ilmenite-type MnNiO₃ (space group R3̄), -1% (0001) biaxial strain by hybrid DFT (HSE06) => largest atomic spin magnetic moment 2.674 Bohr magnetons, elastic strain energy 2.493 meV per atom, mean in-plane normal stress in the tension-positive convention -4.298 GPa [observed: unstrained MnNiO3 (R-3): ordered moment 2.2 μB (for Mn, neutron diffraction)]
EuAgSeF (space group P4/nmm) by hybrid DFT (HSE06) => largest atomic spin magnetic moment 6.874 Bohr magnetons
CsVS2 (space group C2/c) by hybrid DFT (HSE06) => largest atomic spin magnetic moment 0.015 Bohr magnetons
Li₃CoO₄ (space group Cmmm) by hybrid DFT (HSE06) (remark: not the ground state) => largest atomic spin magnetic moment 1.506 Bohr magnetons
Mg3VO4 (space group Cmmm) by r2SCAN+SOC (remark: not the ground state) => largest atomic spin magnetic moment 2.624 Bohr magnetons, magnitude of the largest atomic orbital magnetic moment 0.024 Bohr magnetons
NaCeS₂ (space group R3̄m), at the lattice parameters of NaCeSe₂ by LDA+SOC => largest atomic spin magnetic moment 0.872 Bohr magnetons, magnitude of the largest atomic orbital magnetic moment 1.154 Bohr magnetons
Cs₂MoOBr₅ (space group I4mm), -3% (001) biaxial strain by PBEsol+U => largest atomic spin magnetic moment 0.957 Bohr magnetons
Ba4CoCuO6 (space group C2/m) by HISS => largest atomic spin magnetic moment 1.809 Bohr magnetons
RuCuBi₂O₆ (space group R3) by HISS (remark: not the ground state) => largest atomic spin magnetic moment 1.792 Bohr magnetons
Zn₂VO₄ (space group Fd3̄m) by r2SCAN+D3(BJ)-ATM => largest atomic spin magnetic moment 0.878 Bohr magnetons
HfVSe3Te (space group P3m1), on the lattice of HfSnSe3Te by HSE06+D3(BJ) => largest atomic spin magnetic moment 1.548 Bohr magnetons
YMn₂Ga₂C (space group P4/mmm), -3% strain applied along the [100] axis by OFR2 (remark: doubtful: the run may have ended in a false, metastable or unconverged electronic or spin state) => largest atomic spin magnetic moment 2.547 Bohr magnetons
ordered Cd₁.₅Hg₀.₅MnTe₃ (space group P3m1) by DFT (LDA) (remark: not the ground state) => largest atomic spin magnetic moment 4.594 Bohr magnetons
AgNi₂AlO₄ (space group I4̄2m), +2.4% (110) biaxial strain by LDA+U (remark: doubtful: the cell isn't fully relaxed) => largest atomic spin magnetic moment 1.599 Bohr magnetons, elastic strain energy 19.97 meV per atom, mean in-plane normal stress in the tension-positive convention 4.367 GPa
SrInFeF₆ (space group P3m1), at the lattice parameters of BaInFeF₆ by r2SCAN+rVV10 => largest atomic spin magnetic moment 4.140 Bohr magnetons
CaMnF6 (space group R-3), -1.5% uniaxial strain along [0001] by DFT (r2SCAN) => largest atomic spin magnetic moment 2.569 Bohr magnetons, elastic strain energy 0.350 meV per atom, longitudinal stress in uniaxial tension (+) or compression (−) -0.385 GPa